orthorhombic Li₂MgSe₄Si [Pmn2₁] by r²SCAN+rVV10 => net magnetization 0.0 μB/atom
cubic Ag₂ORb₆S [Fm3̄m] by HSE06 => net magnetization 0.0 μB/atom
cubic Gd₂S₄Zn [Fd3̄m] by GGA-PBE => net magnetization 0.0 μB/atom
monoclinic magnesium pyrovanadate [C2/m] by r²SCAN => net magnetization 0.0 μB/atom
NiPd [P4/nmm] by r²SCAN => net magnetization 0.5 μB/atom
tetragonal Al₄BeSiTi₂ [P4/mmm] by r²SCAN => net magnetization 0.0 μB/atom
triclinic As₇K₃ [P1̄] by r²SCAN+rVV10 => net magnetization 0.0 μB/atom
tetragonal LaO₄RbTi [P4/nmm] by r²SCAN+rVV10 => net magnetization 0.0 μB/atom
cubic BiCl₆Cs₂Tl [Fm3̄m] by r²SCAN => net magnetization 0.0 μB/atom
orthorhombic AsEuNaS₄ [Ama2] by GGA-PBE => net magnetization 0.0 μB/atom
hexagonal Ag₃Al₂Ca [P6/mmm] by r²SCAN => net magnetization 0.0 μB/atom
tetragonal F₆MoTl₂ [I4/mmm] by r²SCAN+U (remark: the magnetic order is undecided) => net magnetization 0.2 μB/atom
monoclinic FeMnO₄Y [P2/m] by r²SCAN+U => net magnetization 0.0 μB/atom
Cs3Fe3O4(SeO3)2 [C2] by GGA-PBE => net magnetization 0.0 μB/atom
rhombohedral C₂TiV [R3̄m] by r²SCAN => net magnetization 0.0 μB/atom
tetragonal FeKLiSe₂ [I4̄m2] by r²SCAN => net magnetization 0.0 μB/atom
cubic BIr₆Ti₂ [Fm3̄m] by r²SCAN => net magnetization 0.0 μB/atom
tetragonal Fe₂O₉Sr₅ [I4/mmm] by r²SCAN (remark: the magnetic order is undecided) => net magnetization 0.5 μB/atom
monoclinic C₃FeMn₅ [Cm] by r²SCAN => net magnetization 1.6 μB/atom
trigonal Hg₃Mn₂Se₃ [P3̄m1] by r²SCAN+rVV10 => net magnetization 0.0 μB/atom
orthorhombic Li₃O₄Os [Fdd2] by r²SCAN => net magnetization 0.0 μB/atom
tetragonal O₄SbTl [I4₁md] by r²SCAN+rVV10 => net magnetization 0.0 μB/atom
NaBiSe2 [Fd-3m] by GGA-PBE => net magnetization 0.0 μB/atom
orthorhombic MnNiSi [Pnma] by r²SCAN+rVV10 => net magnetization 1.0 μB/atom [experimental value: saturation moment per atom = 0.837 μB (orthorhombic Co2P type, powder, Faraday method)]